Simulation summary

Task: estimate the PW91 result for Pd6Si2Ge (P-6) (remark: doubtful: it includes the strain energy of another functional's geometry).
Answer: formation enthalpy -0.61 eV per atom

Q: What does PET-MAD-S 1.6+D3(BJ) (machine-learned potential) give for tungsten sulfide (WS₂) (P6₃/mmc, no. 194)?
A: The formation enthalpy is -1.01 eV per atom.
As measured, WS2 (P63/mmc) has a formation enthalpy of -259.4 kJ/mol (hexagonal, 298 K).

Q: What does DFT (r2SCAN) give for Ge5Si7 (P3m1)?
A: The formation enthalpy is 0.03 eV per atom.

Q: What does PBE+D3(BJ) give for a 2D sheet of CdCl2-type CdBr₂ (thickness 1 layer)?
A: The formation enthalpy is -1.02 eV per atom.

Task: estimate the PBE+D3(BJ) result for WHfMoReSe₈ (Pmm2, no. 25).
Answer: formation enthalpy -0.59 eV per atom

Q: What does MACE-MPA-0 (machine-learned potential) give for potassium zinc cadmium oxide (K₄ZnCd₃O₆) (P1, no. 1)?
A: The formation enthalpy is -1.30 eV per atom.

Q: What does DFT (PBEsol) give for the Sc-Ta-Pt compound ScTaPt₂ (Amm2, no. 38)?
A: The formation enthalpy is -0.87 eV per atom.

Task: estimate the rVV10 result for BAs (Fmm2, no. 42).
Answer: formation enthalpy 0.41 eV per atom

Q: What does optB88-vdW give for the Hf-Ti-Au-Zn compound HfTi₃AuZn (Cm, no. 8) (remark: doubtful: it includes the strain energy of another functional's geometry)?
A: The formation enthalpy is -0.27 eV per atom.

Task: estimate the PET-OMat-S+D3(BJ) (machine-learned potential) result for W₃MoSe₄S₄ (Pm, no. 6).
Answer: formation enthalpy -0.78 eV per atom

Task: estimate the MACE-MPA-0+D3(BJ) (machine-learned potential) result for ordered InTe₀.₅Se₀.₅ (Pmn2₁, no. 31).
Answer: formation enthalpy -0.38 eV per atom

Q: What does DFT (PBEsol) give for Hf₂V₂CN₃ (C2/m, no. 12)?
A: The formation enthalpy is -1.27 eV per atom.

Q: What does vdW-DF-cx give for a 2D sheet of ordered MoSe₀.₅Te₁.₅ (Pmn2₁, no. 31) (thickness 1 layer) (remark: doubtful: it includes the strain energy of another functional's geometry)?
A: The formation enthalpy is -0.27 eV per atom.

Task: estimate the MACE-MPA-0 (machine-learned potential) result for ordered Ba₀.₅Sr₀.₅Al₄ (C2/m, no. 12).
Answer: formation enthalpy -0.23 eV per atom

Q: What does DFT (PBE) give for aluminum gallium antimonide (Al₂GaSb₃) (Cc, no. 9)?
A: The formation enthalpy is -0.15 eV per atom.

Task: estimate the PBE+D3(BJ) result for a 2D sheet of tin copper oxide (SnCuO₂) (P4mm, no. 99) (thickness 1 layer).
Answer: formation enthalpy -0.71 eV per atom

Q: What does rSCAN give for indium gallium aluminum phosphide (InGa₂Al₃P₆) (Cm, no. 8) (remark: doubtful: it includes the strain energy of another functional's geometry)?
A: The formation enthalpy is -0.60 eV per atom.

Q: What does MACE-MPA-0 (machine-learned potential) give for Al4As3PO16 (I-4)?
A: The formation enthalpy is -2.33 eV per atom.

Q: What does r²SCAN+rVV10+SOC give for SrPbCl4 (R-3m) (remark: doubtful: it includes the strain energy of another functional's geometry)?
A: The formation enthalpy is -2.12 eV per atom.

Task: estimate the DFT (PBEsol) result for Fe2Co3Ni3 (Pmmm).
Answer: formation enthalpy -0.04 eV per atom

Q: What does PBE+D2 give for molybdenum iron cobalt boride (Mo₄FeCoB₄) (P4/m, no. 83) (remark: doubtful: it includes the strain energy of another functional's geometry)?
A: The formation enthalpy is -0.44 eV per atom.

Q: What does SevenNet-0 (machine-learned potential) give for titanium vanadium silicide (TiVSi₄) (Amm2, no. 38)?
A: The formation enthalpy is -0.48 eV per atom.

Task: estimate the PET-MAD-S 1.6 (machine-learned potential) result for TaGe2 (P6222).
Answer: formation enthalpy -0.19 eV per atom

Q: What does DFT (r2SCAN) give for indium gallium sulfide (InGaS₃) (R3c, no. 161)?
A: The formation enthalpy is -0.69 eV per atom.